DFT results

formula, symmetry, system, functional, Rh displacement from the ideal lattice site [angstrom]
ZnInGaO4, R3m, "Rh on In's site, ordered model, neutral", DFT (r2SCAN), 0.01